ωB97M-V/SMD//B3LYP-D4 with 12 explicit outer waters and a learned potential's vibrations predicts that the aqueous conversion of [Y(C2H4O7P2)(H2O)4]⁻ (capped trigonal prismatic, singlet, ligand bound by 3 phosphoryl O, protonated at alcohol O) to [Y(C2H5O7P2)(OH)(H2O)5]⁻ (square antiprismatic, singlet, ligand bound by 2 phosphoryl O, protonated at alcohol O and phosphoryl O) (balanced by liquid water; ligand, in any protonation state: 1-hydroxyethane-1,1-diphosphonate) (remark: not checked against measurements; unsure by about 10 kJ/mol) has a standard Gibbs free energy change at 25 °C of 13.0 kJ mol⁻¹.
ωB97M-V/SMD//B3LYP-D4 with 12 explicit outer waters and a learned potential's vibrations predicts that the aqueous conversion of [CeBr(H2O)8]³⁺ (tricapped trigonal prismatic, singlet) to [CeBr(H2O)7]³⁺ (square antiprismatic, singlet) (any H2O consumed or released counted as liquid water) (remark: not checked against measurements; unsure by about 10 kJ/mol) has a standard Gibbs free energy change at 25 °C of 4.0 kJ mol⁻¹.
PBE0-D3(BJ)/SMD//B3LYP-D4 with no outer waters gives the aqueous conversion of [TiCl(OH)3(H2O)2]⁻ (distorted octahedral, doublet) to [TiCl(OH)3(H2O)]⁻ (trigonal bipyramidal, doublet) (any H2O consumed or released counted as liquid water) (remark: not checked against measurements) a standard Gibbs free energy change at 25 °C of -14.6 kJ mol⁻¹.
r2SCAN-D4/SMD//B3LYP-D4 with no outer waters gives the aqueous conversion of [Pb(C2H3O2)2(H2O)] (roughly square pyramidal, singlet, ligand bound by 4 carboxyl O) to [Pb(C2H3O2)2(H2O)2] (pentagonal pyramidal, singlet, ligand bound by 4 carboxyl O) (balanced by liquid water; ligand, in any protonation state: acetate) (remark: not checked against measurements) a standard Gibbs free energy change at 25 °C of 11.1 kJ mol⁻¹.
r2SCAN-D4/SMD//B3LYP-D4 with no outer waters gives the aqueous conversion of [CeF2(OH)(H2O)5]⁺ (dodecahedral, singlet) to [CeF2(OH)(H2O)3]⁺ (octahedral, singlet) (any H2O consumed or released counted as liquid water) (remark: not checked against measurements) a standard Gibbs free energy change at 25 °C of 1.5 kJ mol⁻¹.
ωB97M-V/SMD//B3LYP-D4 with no outer waters predicts that the aqueous conversion of [Pb(C2H3N3)2(H2O)3]²⁺ (roughly square pyramidal, singlet, ligand bound by 2 ring N, protonated at ring N ×2) to [Pb(C2H3N3)2(H2O)]²⁺ (trigonal pyramidal, singlet, ligand bound by 2 ring N, protonated at ring N ×2) (balanced by liquid water; ligand, in any protonation state: 1,2,4-triazole) (remark: not checked against measurements) has a standard Gibbs free energy change at 25 °C of -4.4 kJ mol⁻¹.
ωB97M-V/SMD//B3LYP-D4 with 12 explicit outer waters and a learned potential's vibrations gives the aqueous conversion of [Sn(NH2OH)(OH)(H2O)2]⁺ (seesaw, singlet, ligand bound by 1 O on N, protonated at amine N) to [Sn(NH2OH)(OH)(H2O)2]⁺ (seesaw, singlet, ligand bound by 1 amine N, protonated at O on N) (ligand, in any protonation state: hydroxylamine) (remark: not checked against measurements; unsure by about 10 kJ/mol) a standard Gibbs free energy change at 25 °C of 8.0 kJ mol⁻¹.
ωB97M-V/SMD//B3LYP-D4 with 12 explicit outer waters and a learned potential's vibrations gives the aqueous conversion of [Sb(C2H4NO2)2(OH)(H2O)] (pentagonal pyramidal, singlet, ligand bound by 2 amine N and 2 carboxyl O) to [Sb(C2H4NO2)2(OH)] (square pyramidal, singlet, ligand bound by 2 amine N and 2 carboxyl O) (balanced by liquid water; ligand, in any protonation state: glycinate) (remark: not checked against measurements; unsure by about 10 kJ/mol) a standard Gibbs free energy change at 25 °C of 21.0 kJ mol⁻¹.
ωB97M-V/SMD//B3LYP-D4 with no outer waters gives the aqueous conversion of [Mn(C2H3O2)(OH)(H2O)4] (distorted octahedral, sextet, ligand bound by 1 carboxyl O) to [Mn(C2H3O2)(OH)(H2O)2] (trigonal bipyramidal, sextet, ligand bound by 2 carboxyl O) (balanced by liquid water; ligand, in any protonation state: acetate) (remark: not checked against measurements) a standard Gibbs free energy change at 25 °C of -9.0 kJ mol⁻¹.
PBE0-D3(BJ)/SMD//B3LYP-D4 with no outer waters predicts that the aqueous conversion of [Fe(CH2N5)2(H2O)4] (octahedral, quintet, ligand bound by 2 ring N) to [Fe(CH2N5)(CH3N5)(OH)(H2O)3] (octahedral, quintet, ligand bound by 2 ring N, protonated at ring N) (balanced by liquid water; ligand, in any protonation state: 5-aminotetrazolate) (remark: not checked against measurements) has a standard Gibbs free energy change at 25 °C of 19.6 kJ mol⁻¹.
r2SCAN-D4/SMD//B3LYP-D4 with no outer waters gives the aqueous conversion of [Co(NO3)3(H2O)3]⁻ (octahedral, quartet, ligand bound by 3 O) to [Co(NO3)3(H2O)]⁻ (capped trigonal prismatic, quartet, ligand bound by 6 O) (balanced by liquid water; ligand, in any protonation state: nitrate) (remark: not checked against measurements) a standard Gibbs free energy change at 25 °C of -15.2 kJ mol⁻¹.
r2SCAN-D4/SMD//B3LYP-D4 with no outer waters gives the aqueous conversion of [As(C2O4)2(OH)2]⁻ (octahedral, singlet, ligand bound by 4 carboxyl O) to [As(C2HO4)(C2O4)(OH)3]⁻ (octahedral, singlet, ligand bound by 3 carboxyl O, protonated at carboxyl O) (balanced by liquid water; ligand, in any protonation state: oxalate) (remark: not checked against measurements) a standard Gibbs free energy change at 25 °C of 26.9 kJ mol⁻¹.
PBE0-D3(BJ)/SMD//B3LYP-D4 with no outer waters predicts that the aqueous conversion of [Ni(H2PO4)3(H2O)3]⁻ (octahedral, triplet, ligand bound by 3 phosphoryl O, protonated at phosphoryl O ×6) to [Ni(H2PO4)3(H2O)2]⁻ (octahedral, triplet, ligand bound by 4 phosphoryl O, protonated at phosphoryl O ×6) (balanced by liquid water; ligand, in any protonation state: phosphate) (remark: not checked against measurements) has a standard Gibbs free energy change at 25 °C of 12.0 kJ mol⁻¹.
PBE0-D3(BJ)/SMD//B3LYP-D4 with no outer waters gives the aqueous conversion of [Sr(C2H4NO2)(OH)(H2O)6] (distorted dodecahedral, singlet, ligand bound by 1 carboxyl O) to [Sr(C2H4NO2)(OH)(H2O)4] (octahedral, singlet, ligand bound by 1 carboxyl O) (balanced by liquid water; ligand, in any protonation state: glycinate) (remark: not checked against measurements) a standard Gibbs free energy change at 25 °C of 4.9 kJ mol⁻¹.
r2SCAN-D4/SMD//B3LYP-D4 with no outer waters gives the aqueous conversion of [As(C4H2O6)(OH)3]²⁻ (octahedral, singlet, ligand bound by 2 alcohol O and 1 carboxyl O) to [As(C4H3O6)(OH)4]²⁻ (octahedral, singlet, ligand bound by 1 alcohol O and 1 carboxyl O, protonated at alcohol O) (balanced by liquid water; ligand, in any protonation state: L-tartrate) (remark: not checked against measurements) a standard Gibbs free energy change at 25 °C of 1.2 kJ mol⁻¹.
ωB97M-V/SMD//B3LYP-D4 with no outer waters gives the aqueous conversion of [Hf(C2H2O3)(H2O)6]²⁺ (dodecahedral, singlet, ligand bound by 1 alcohol O and 1 carboxyl O) to [Hf(C2H3O3)(OH)(H2O)4]²⁺ (pentagonal bipyramidal, singlet, ligand bound by 1 alcohol OH and 1 carboxyl O, protonated at coordinated alcohol O) (balanced by liquid water; ligand, in any protonation state: glycolate) (remark: not checked against measurements) a standard Gibbs free energy change at 25 °C of -3.2 kJ mol⁻¹.
ωB97M-V/SMD//B3LYP-D4 with no outer waters predicts that the aqueous conversion of [Zr(H3SiO4)2(OH)3(H2O)]⁻ (distorted octahedral, singlet, ligand bound by 2 O, protonated at O ×6) to [Zr(H2SiO4)(H3SiO4)(OH)2(H2O)2]⁻ (octahedral, singlet, ligand bound by 2 O, protonated at O ×5) (balanced by liquid water; ligand, in any protonation state: silicate) (remark: not checked against measurements) has a standard Gibbs free energy change at 25 °C of 22.3 kJ mol⁻¹.
ωB97M-V/SMD//B3LYP-D4 with 12 explicit outer waters and a learned potential's vibrations predicts that the aqueous conversion of [Cd(C2H7O7P2)(H2O)4]⁺ (octahedral, singlet, ligand bound by 1 alcohol OH and 1 phosphoryl O, protonated at coordinated alcohol O and phosphoryl O ×3) to [Cd(C2H7O7P2)(H2O)6]⁺ (capped trigonal prismatic, singlet, ligand bound by 1 phosphoryl O, protonated at alcohol O and phosphoryl O ×3) (balanced by liquid water; ligand, in any protonation state: 1-hydroxyethane-1,1-diphosphonate) (remark: not checked against measurements; unsure by about 10 kJ/mol) has a standard Gibbs free energy change at 25 °C of 27.0 kJ mol⁻¹.
LC-ωPBE-D3(BJ)/SMD//B3LYP-D4 with no outer waters predicts that the aqueous conversion of [Sn(C3H2O4)2(H2O)2] (octahedral, singlet, ligand bound by 4 carboxyl O) to [Sn(C3H2O4)(C3H3O4)(OH)(H2O)2] (octahedral, singlet, ligand bound by 3 carboxyl O, protonated at carboxyl O) (balanced by liquid water; ligand, in any protonation state: malonate) (remark: not checked against measurements) has a standard Gibbs free energy change at 25 °C of 15.4 kJ mol⁻¹.
LC-ωPBE-D3(BJ)/SMD//B3LYP-D4 with no outer waters gives the aqueous conversion of [MoO2(C6H4O2)(C6H5O2)(H2O)]⁻ (distorted octahedral, singlet, ligand bound by 3 phenolic O, protonated at phenolic O) to [MoO(C6H4O2)2(OH)]⁻ (octahedral, singlet, ligand bound by 4 phenolic O) (balanced by liquid water; ligand, in any protonation state: catecholate) (remark: not checked against measurements) a standard Gibbs free energy change at 25 °C of 20.3 kJ mol⁻¹.
ωB97M-V/SMD//B3LYP-D4 with no outer waters predicts that the aqueous conversion of [Mg(H3SiO4)(OH)(H2O)4] (octahedral, singlet, ligand bound by 1 O, protonated at O ×3) to [Mg(H3SiO4)(OH)(H2O)3] (trigonal bipyramidal, singlet, ligand bound by 1 O, protonated at O ×3) (balanced by liquid water; ligand, in any protonation state: silicate) (remark: not checked against measurements) has a standard Gibbs free energy change at 25 °C of 1.4 kJ mol⁻¹.
LC-ωPBE-D3(BJ)/SMD//B3LYP-D4 with no outer waters gives the aqueous conversion of [Mg(C4H5O6)(H2O)5]⁺ (octahedral, singlet, ligand bound by 1 carboxyl O, protonated at alcohol O ×2 and carboxyl O) to [Mg(C4H5O6)(H2O)3]⁺ (octahedral, singlet, ligand bound by 1 alcohol OH and 2 carboxyl O, protonated at alcohol O, carboxyl O and coordinated alcohol O) (balanced by liquid water; ligand, in any protonation state: L-tartrate) (remark: not checked against measurements) a standard Gibbs free energy change at 25 °C of -6.2 kJ mol⁻¹.
ωB97M-V/SMD//B3LYP-D4 with no outer waters predicts that the aqueous conversion of [Ce(C9H6NO)(H2O)6]²⁺ (square antiprismatic, doublet, ligand bound by 1 phenolic O and 1 ring N) to [Ce(C9H6NO)(H2O)7]²⁺ (dodecahedral, doublet, ligand bound by 1 phenolic O) (balanced by liquid water; ligand, in any protonation state: 8-hydroxyquinolinate) (remark: not checked against measurements) has a standard Gibbs free energy change at 25 °C of 20.0 kJ mol⁻¹.
ωB97M-V/SMD//B3LYP-D4 with no outer waters predicts that the aqueous conversion of [TiO(C2H3O2)2(OH)2]²⁻ (distorted octahedral, singlet, ligand bound by 3 carboxyl O) to [TiO(C2H3O2)2(OH)2(H2O)]²⁻ (octahedral, singlet, ligand bound by 2 carboxyl O) (balanced by liquid water; ligand, in any protonation state: acetate) (remark: not checked against measurements) has a standard Gibbs free energy change at 25 °C of 5.6 kJ mol⁻¹.